amorphous-phase InGaZnO₄, O atom (bonded to 2 In and 1 Zn; 3.79 Å from the defect) at interstitial H (charge -1; as a hydroxyl; nearest metals Ga at 2.4 Å, Ga at 2.5 Å, Ga at 2.7 Å, In at 2.8 Å and Ga at 2.9 Å) by r2SCAN (remark: not checked against measurements; a learned potential made the glass; it may ionize in a larger cell; metals trap two of the electrons, and in HSE06 such forms are almost never as stable as charge +1; without the cell's charged background, about 0.2 eV higher per unit of positive charge; with the core hole its sign may differ) → initial-state O 1s core-level shift (CLS) from the mean O binding energy in the defect-free film -0.48 eV, defect-induced initial-state shift in the O 1s binding energy of the same atom 0.16 eV
amorphous indium gallium zinc oxide with an atomic ratio of In:Ga:Zn = 1:3:2, O atom (of a hydroxyl; neighbours Ga at 1.95 Å (which has 3 O), In at 2.15 Å (6 O); H at 0.988 Å; 0.99 Å from the defect) at interstitial H (charge -1; as a hydroxyl; nearest metals Ga at 2.4 Å, In at 2.7 Å, In at 2.8 Å, Ga at 3.1 Å and Zn at 3.4 Å) by r2SCAN (remark: not checked against measurements; a learned potential made the glass; metals trap two of the electrons, and in HSE06 such forms are almost never as stable as charge +1; without the cell's charged background, about 0.2 eV higher per unit of positive charge; with the core hole its sign may differ) → initial-state O 1s core-level shift (CLS) from the mean O binding energy in the defect-free film 0.30 eV, defect-induced initial-state shift in the O 1s binding energy of the same atom 0.75 eV
amorphous indium gallium zinc oxide with an atomic ratio of In:Ga:Zn = 1:4:1, O atom (bonded to 4 Ga; 3.91 Å from the defect) at interstitial H (charge -1; as H on metal; nearest metals In at 1.9 Å, In at 2.0 Å, Zn at 2.8 Å, In at 2.9 Å and Ga at 3.2 Å) by r2SCAN (remark: not checked against measurements; a learned potential made the glass; usually not the lowest form at this charge; without the cell's charged background, about 0.2 eV higher per unit of positive charge; with the core hole its sign may differ) → initial-state O 1s core-level shift (CLS) from the mean O binding energy in the defect-free film 0.11 eV, defect-induced initial-state shift in the O 1s binding energy of the same atom 0.00 eV
amorphous Ga-Zn mixed oxide with a molar Ga-to-Zn ratio of 1:5, O atom (bonded to 1 Ga and 3 Zn; 3.21 Å from the defect) at interstitial H (charge -1; as a hydroxyl; nearest metals Zn at 2.3 Å, Zn at 2.4 Å, Ga at 2.5 Å, Zn at 2.5 Å and Zn at 2.6 Å) by r2SCAN (remark: not checked against measurements; a learned potential made the glass; it may ionize in a larger cell; metals trap two of the electrons, and in HSE06 such forms are almost never as stable as charge +1; includes a lasting rearrangement of the glass; without the cell's charged background, about 0.2 eV higher per unit of positive charge; with the core hole its sign may differ) → initial-state O 1s core-level shift (CLS) from the mean O binding energy in the defect-free film 0.24 eV, defect-induced initial-state shift in the O 1s binding energy of the same atom -0.10 eV
amorphous In-Ga-Zn oxide (In:Ga:Zn = 5:1:6), O atom (bonded to 1 In and 3 Zn; 3.88 Å from the defect) at an O vacancy (charge +2; the missing O was bonded to 2 In and 2 Zn; nearest metals In at 2.2 Å, Zn at 2.2 Å, Zn at 2.2 Å, In at 2.3 Å and Zn at 3.6 Å) by r2SCAN (remark: not checked against measurements; a learned potential made the glass; includes a lasting rearrangement of the glass; without the cell's charged background, about 0.2 eV higher per unit of positive charge; with the core hole its sign may differ) → initial-state O 1s core-level shift (CLS) from the mean O binding energy in the defect-free film -0.11 eV, defect-induced initial-state shift in the O 1s binding energy of the same atom -0.38 eV
amorphous indium gallium zinc oxide with an atomic ratio of In:Ga:Zn = 4:2:3, O atom (bonded to 3 In and 1 Ga; 3.02 Å from the defect) at interstitial H (charge -1; as a hydroxyl; nearest metals Zn at 2.5 Å, In at 2.5 Å, In at 2.5 Å, In at 2.7 Å and Zn at 2.9 Å) by r2SCAN (remark: not checked against measurements; a learned potential made the glass; it may ionize in a larger cell; metals trap two of the electrons, and in HSE06 such forms are almost never as stable as charge +1; without the cell's charged background, about 0.2 eV higher per unit of positive charge; with the core hole its sign may differ) → initial-state O 1s core-level shift (CLS) from the mean O binding energy in the defect-free film 0.09 eV, defect-induced initial-state shift in the O 1s binding energy of the same atom -0.22 eV
amorphous indium gallium zinc oxide with an atomic ratio of In:Ga:Zn = 5:1:3, O atom (bonded to 1 In and 3 Zn; 3.35 Å from the defect) at interstitial H (charge +1; as a hydroxyl; nearest metals Zn at 2.6 Å, In at 2.8 Å, Zn at 2.8 Å, In at 2.9 Å and Ga at 3.0 Å) by r2SCAN (remark: not checked against measurements; a learned potential made the glass; includes a lasting rearrangement of the glass; without the cell's charged background, about 0.2 eV higher per unit of positive charge; with the core hole its sign may differ) → initial-state O 1s core-level shift (CLS) from the mean O binding energy in the defect-free film 0.02 eV, defect-induced initial-state shift in the O 1s binding energy of the same atom 0.05 eV
amorphous indium gallium zinc oxide with an atomic ratio of In:Ga:Zn = 2:1:1, O atom (bonded to 3 In; 3.83 Å from the defect) at interstitial H (charge -1; as a hydroxyl; nearest metals In at 2.5 Å, In at 2.7 Å, Zn at 2.7 Å, In at 2.8 Å and Ga at 3.0 Å) by r2SCAN (remark: not checked against measurements; a learned potential made the glass; metals trap two of the electrons, and in HSE06 such forms are almost never as stable as charge +1; includes a lasting rearrangement of the glass; without the cell's charged background, about 0.2 eV higher per unit of positive charge; with the core hole its sign may differ) → initial-state O 1s core-level shift (CLS) from the mean O binding energy in the defect-free film 0.24 eV, defect-induced initial-state shift in the O 1s binding energy of the same atom 0.45 eV
amorphous In-Ga-Zn oxide (In:Ga:Zn = 4:1:1), O atom (bonded to 4 In; 2.92 Å from the defect) at interstitial H (charge -1; as a hydroxyl; nearest metals In at 2.4 Å, Zn at 2.5 Å, In at 2.5 Å, In at 2.8 Å and In at 2.9 Å) by r2SCAN (remark: not checked against measurements; a learned potential made the glass; metals trap two of the electrons, and in HSE06 such forms are almost never as stable as charge +1; includes a lasting rearrangement of the glass; without the cell's charged background, about 0.2 eV higher per unit of positive charge; with the core hole its sign may differ) → initial-state O 1s core-level shift (CLS) from the mean O binding energy in the defect-free film 0.29 eV, defect-induced initial-state shift in the O 1s binding energy of the same atom -0.33 eV
amorphous indium gallium zinc oxide with an atomic ratio of In:Ga:Zn = 3:2:1, O atom (bonded to 3 In and 1 Ga; 3.59 Å from the defect) at an O vacancy (charge 0; the missing O was bonded to 2 In and 1 Ga; nearest metals In at 1.7 Å, In at 1.8 Å, Ga at 2.4 Å, In at 3.0 Å and Ga at 3.4 Å) by r2SCAN (remark: not checked against measurements; a learned potential made the glass; with the core hole its sign may differ) → initial-state O 1s core-level shift (CLS) from the mean O binding energy in the defect-free film -0.59 eV, defect-induced initial-state shift in the O 1s binding energy of the same atom -0.29 eV
amorphous In-Zn mixed oxide with a molar In-to-Zn ratio of 1:2, O atom (bonded to 1 In and 3 Zn; 2.77 Å from the defect) at an O vacancy holding two H (charge 0; as two H on metals; the missing O was bonded to 2 In and 2 Zn; nearest metals Zn at 1.9 Å, In at 2.1 Å, In at 2.2 Å, Zn at 3.0 Å and Zn at 3.3 Å) by r2SCAN (remark: not checked against measurements; a learned potential made the glass; with the core hole its sign may differ) → initial-state O 1s core-level shift (CLS) from the mean O binding energy in the defect-free film -0.13 eV, defect-induced initial-state shift in the O 1s binding energy of the same atom -0.22 eV
amorphous In-Ga mixed oxide with a molar In-to-Ga ratio of 1:5, O atom (bonded to 3 Ga; 3.97 Å from the defect) at interstitial H (charge +1; as a hydroxyl; nearest metals Ga at 2.5 Å, Ga at 2.5 Å, Ga at 2.7 Å, Ga at 2.8 Å and Ga at 3.1 Å) by r2SCAN (remark: not checked against measurements; a learned potential made the glass; without the cell's charged background, about 0.2 eV higher per unit of positive charge; with the core hole its sign may differ) → initial-state O 1s core-level shift (CLS) from the mean O binding energy in the defect-free film 0.53 eV, defect-induced initial-state shift in the O 1s binding energy of the same atom 0.34 eV
amorphous indium gallium zinc oxide with an atomic ratio of In:Ga:Zn = 1:2:1, O atom (bonded to 2 In and 2 Zn; 3.80 Å from the defect) at interstitial H (charge -1; as a hydroxyl; nearest metals Ga at 2.5 Å, Ga at 2.6 Å, Ga at 2.6 Å, Ga at 2.6 Å and In at 2.6 Å) by r2SCAN (remark: not checked against measurements; a learned potential made the glass; metals trap two of the electrons, and in HSE06 such forms are almost never as stable as charge +1; without the cell's charged background, about 0.2 eV higher per unit of positive charge; with the core hole its sign may differ) → initial-state O 1s core-level shift (CLS) from the mean O binding energy in the defect-free film 0.03 eV, defect-induced initial-state shift in the O 1s binding energy of the same atom -0.18 eV
amorphous In2O3, O atom (bonded to 4 In; to 3 In without the defect; 3.08 Å from the defect) at an O vacancy (charge 0; the missing O was bonded to 4 In; nearest metals In at 1.6 Å, In at 1.8 Å, In at 2.2 Å, In at 2.5 Å and In at 3.6 Å) by r2SCAN (remark: not checked against measurements; a learned potential made the glass; with the core hole its sign may differ) → initial-state O 1s core-level shift (CLS) from the mean O binding energy in the defect-free film -0.04 eV, defect-induced initial-state shift in the O 1s binding energy of the same atom 0.15 eV
amorphous indium gallium zinc oxide with an atomic ratio of In:Ga:Zn = 2:1:2, O atom (bonded to 1 In, 1 Ga and 2 Zn; 3.39 Å from the defect) at an O vacancy (charge +2; the missing O was bonded to 1 In and 3 Zn; nearest metals Zn at 1.8 Å, Zn at 2.7 Å, In at 3.1 Å, Zn at 3.5 Å and Ga at 3.6 Å) by r2SCAN (remark: not checked against measurements; a learned potential made the glass; includes a lasting rearrangement of the glass; without the cell's charged background, about 0.2 eV higher per unit of positive charge; with the core hole its sign may differ) → initial-state O 1s core-level shift (CLS) from the mean O binding energy in the defect-free film 0.09 eV, defect-induced initial-state shift in the O 1s binding energy of the same atom -0.17 eV
amorphous-phase Ga₂O₃, O atom (bonded to 3 Ga; 3.10 Å from the defect) at an O vacancy (charge 0; the missing O was bonded to 3 Ga; nearest metals Ga at 1.5 Å, Ga at 1.6 Å, Ga at 2.2 Å, Ga at 3.4 Å and Ga at 3.5 Å) by r2SCAN (remark: not checked against measurements; a learned potential made the glass; with the core hole its sign may differ) → initial-state O 1s core-level shift (CLS) from the mean O binding energy in the defect-free film 0.50 eV, defect-induced initial-state shift in the O 1s binding energy of the same atom 0.03 eV